Calculated properties

MnCu$_{2}$GeTe$_{2}$S$_{2}$ [C2] was studied in r2SCAN shifted to the HSE06 gap, where its refractive index at 589 nm (at 40° from b) equals 3.31, its refractive index at 589 nm (at 38° from c) equals 3.35 and its refractive index at 589 nm (at 37° from a) equals 3.72.
Within r2SCAN+rVV10 shifted to the HSE06 gap, SnBaTl$_{2}$Se$_{4}$ [I$\bar{4}$2m] is found to have a refractive index at 589 nm (across c) of 3.46 and a refractive index at 589 nm (along c) of 3.10.
Ac2CoFeO6 [P4/mmm] was studied in r2SCAN+U shifted to the HSE06 gap, where its refractive index at 589 nm (across c) equals 2.49 and its refractive index at 589 nm (along c) equals 2.45.
Within r2SCAN shifted to the HSE06 gap, α-W$_{2}$La$_{2}$O$_{9}$ is found to have a refractive index at 589 nm (at 37° from a) of 2.11, a refractive index at 589 nm (at 33° from c) of 2.20 and a refractive index at 589 nm (at 32° from b) of 2.26.